Computed values

Q: What does r2SCAN meta-GGA give for the (230) orthorhombic AgZn2AlTe4 surface (Pmn2_1, No. 31)?
A: The surface energy is 0.27 J m-2.

Task: estimate the HSE06 hybrid DFT result for rhombohedral MgBe10C4N2 (R-3m, No. 166).
Answer: calculated bandgap 2.39 eV